DFT results

formula  case  method  remark  result
near-interfacial V_O defect with one N atom added, a-HfO2 on a-SiO2  0.8 Å into the amorphous SiO2 from interface 1  r2SCAN  one site in one model; not checked against measurements  passivation reaction energy (negative if exothermic) exchanging atoms with N2 molecules (Fermi level at mid-gap of amorphous HfO2) -1.62 eV; passivation reaction energy (negative if exothermic) from NH3, releasing 3/2 H2 (Fermi level at mid-gap of amorphous HfO2) -0.64 eV
N-decorated O vacancy close to the interface of GeO2 on Ge(001)  0.4 Å into the amorphous GeO2 from interface 1  r2SCAN  one site in one model; not checked against measurements  passivation reaction energy (negative if exothermic) exchanging atoms with N2 molecules (Fermi level at mid-gap of Ge) 0.39 eV; passivation reaction energy (negative if exothermic) from NH3, releasing 3/2 H2 (Fermi level at mid-gap of Ge) 1.38 eV